Task: estimate the PBEsol result for tetragonal (P42/nmc) HfO2:Ho with Ho at a cation-site fraction of 12.5% and compensating V_O at an O-site fraction of 3.12% (fully relaxed, single Hf28Ho4O62 SQS) (remark: not checked against measurements; the tetragonal cell is distorted, and is tetragonal only on average).
Answer: smallest pseudocubic lattice constant 5.098 Å, bpc (apc ≤ bpc ≤ cpc) 5.100 Å and pseudocubic long-axis length 5.125 Å